Crystal, Symmetry, System, Method, Workfunction [eV]
Cu2SnS3 (copper tin sulfide), "Imm2, no. 44", "(010) face, 22.8-Å-thick slab", DFT-PBEsol, 4.8